Simulation summary

Crystal, Space group, Functional, Remark, Structural energy difference relative to the C2/m form [meV per atom]
In₂S₃, "C2/c, no. 15", LDA, doubtful: it includes the strain energy of another functional's geometry, 62.48
AlNbO₄, "I4₁md, no. 109", B3PW91, doubtful: it includes the strain energy of another functional's geometry, 79.50